{"compound": "Ga7Te10", "space_group": "R32, No. 155", "system": "Ni_Ga defect (site 1 of 3), 1 in 14", "method": "DFT (PBEsol)", "energy of substitution [eV]": 1.5}